DFT results

compound	symmetry	functional	remark	formation energy [eV per atom]
rhombohedral GaAgMgBa	R3m	DFT-r2SCAN	doubtful: it includes the strain energy of another functional's geometry	-0.28